Simulation summary

Within PBEsol, the (1 0 0) BaPd₂Ga surface (No. 59) (slab thickness = 8.7 Å) is found to have a surface energy γ of 0.95 J m⁻².

Within r2SCAN+D3(BJ)-ATM, the (100) surface of SnTe5 (P2/m) (5.5 Å film) is found to have an IP of 5.67 eV.